Within RPBE, a single Al adatom on the Sc-terminated (100) surface of C15-Al2Sc (ideal cut, lowest-energy termination) (remark: not checked against measurements; may include the magnetism of the slab's underside; this ideal face wouldn't be stable in equilibrium) is found to have an E_f^eff at 300 °C (relative to stoichiometric bulk) of 0.08 eV. The reaction O-[C8H11O2Si]* + Ru(EtCp)2 → O-Ru(EtCp)* + [C8H11O2Si]EtCp (Ru(EtCp)2 = bis(ethylcyclopentadienyl)ruthenium) at a full inhibitor layer of trimethoxy(phenyl)silane (bound by SiPh(OMe)3 + H* → SiC8H11O2* + CH4O; 2.1 per nm²), less one molecule per cell, on amorphous SiO2 with 4.1 OH/nm² (1.45 nm² cell, gas at 10 Pa) was studied in transition-state theory on optB88-vdW//r²SCAN+rVV10 (remark: not checked against measurements; a higher saddle may lie on the way; from a constrained structure, not a true saddle; one patch of a glass that a learned potential made; the reference layer relaxed to a lower form; the slab has a lower form; with estimated vibrations), where its log10 k_fwd (k_fwd in s⁻¹, adsorbed reactant) at 250 °C equals -30.7. a regular Si-Si bond with added O near the interface of Si4O5N2 on Si(001) (1.0 Å into the Si from interface 1) was studied in HSE06 (remark: one site in one model; not checked against measurements), where its binding energy Eb referenced to an isolated O atom, positive for a bound state, with the defect charge unchanged at 0 equals 7.27 eV, its binding energy Eb with respect to a free O atom (EF at the Si VBM, Eb > 0 if bound) equals 7.27 eV, its Eb vs. free O atom (EF at Si midgap, positive if bound) equals 7.27 eV and its oxygen binding energy referenced to the free atom for a Fermi level at the silicon conduction band edge (positive when bound) equals 7.27 eV. Within r²SCAN-D4//ωB97X-D3(BJ), the gas-phase dissociative electron attachment e⁻ + Si(CF3)3 → Si(CF3)2⁻ + CF3 (remark: not checked against measurements) is found to have a thermochemical threshold Eth(0 K) of -0.12 eV. Within a collision-limit estimate on ωB97M(2)//PBE0-D3(BJ), the gas-phase reaction InH3 → InH2 + H (remark: not checked against measurements) is found to have an upper-bound log10 k(p→∞) at 200 °C, with k in s⁻¹ of -16.4, an upper-bound log10 k(p→∞) at 300 °C, with k in s⁻¹ of -10.6 and an upper-bound log10 k(p→∞) at 400 °C, with k in s⁻¹ of -6.5. Within r²SCAN+rVV10, a substrate-free ZrO2 film with a thickness of 3 cation layers, cut parallel to the (111) plane of the polar Pca21 crystal (polar axis c, with 1 × (OH⁻ added on the positive face and H⁺ added on the negative face) per 46 Å² cell) (remark: not checked against measurements) is found to have a mean metal–OH distance for OH bonded to 2 metal atoms at the negative polar face of 2.22 Å and a ⟨q_Bader⟩ for OH coordinated by 2 cations on the negative polar face of -0.72 e. Si at the Σ3 (112)[1-10] symmetric tilt grain boundary (coherent twin) in bcc Mo (1.37 solute atoms per nm²) was studied in PBEsol (remark: the same calculation in r2SCAN missed its lab check), where its minimum segregation energy over all sites, relative to the most stable bulk Mo site (negative if bound) equals -0.15 eV. Within PBEsol ΔSCF on r²SCAN+rVV10 geometries, a C atom (in C14H17Ru; bonded to H and C, and to 2 Ir of the surface) of reacted Ru(EtCp)2 (split into C14H17Ru (on Ir) and H (on Ir)) on uncovered (111) face of iridium (coverage 0.98 per nm²) (remark: its lab check passed, but had no case like this; other products may be lower) is found to have a C 1s core-level binding energy (CLBE, Fermi-level reference, aligned to one measured peak) of 283.86 eV. the reactant complex for the gas-phase reaction of HfCl4 with SiH3OSiOSiH3 to form Hf(SiCl(OSiH3)2)Cl3 (singlet; second reactant: a molecular model of a twofold Si, which is a silylene; surface modeled: silica) was studied in PW6B95-D3(BJ)//ωB97X-D3(BJ) (remark: not checked against measurements), where its enthalpy minus the summed enthalpies of the isolated reactants, all at 298 K equals -76.1 kJ/mol. A Cl-for-Se substitution paired with a N-for-Se substitution in 2H-WSe2 (2H polytype, at the measured lattice, charge 0, atom: N with 3 W at 2.00 Å, part of the defect) was studied in PBEsol ΔSCF on r²SCAN geometries (remark: such values missed their lab check), where its N 1s binding energy minus that of nitrogen substituting for selenium in charge state -1 equals 0.61 eV. The reaction MoCl5 → MoCl4* + Cl* on clean TiN(100) (1.16 nm² cell, gas at 10 Pa) was studied in transition-state theory on optB88-vdW//r²SCAN+rVV10 (remark: r2SCAN+rVV10 missed its lab check on sticking probabilities; the product can fall back, so it assumes a further step that takes 1 s), where its log10 of net reaction events per site per second at 150 °C, disregarding competing reactions equals 2.8, its log10 of net reaction events per site per second at 250 °C, disregarding competing reactions equals 2.9, its log10 of net reaction events per site per second at 350 °C, disregarding competing reactions equals 2.5 and its log10 of net reaction events per site per second at 450 °C, disregarding competing reactions equals 2.2. Zr-doped m-HfO2 (P21/c), 25 cat% Zr (stress-free, one quasi-random Hf24Zr8O64 cell) was studied in PBEsol, where its average clamped static dielectric constant equals 18.8, its smallest principal static relative permittivity, strain-clamped equals 15.4, its ε2^S (static, ε1^S ≤ ε2^S ≤ ε3^S, principal values) equals 19.4 and its greatest principal value of the static relative permittivity tensor at zero strain change equals 21.6.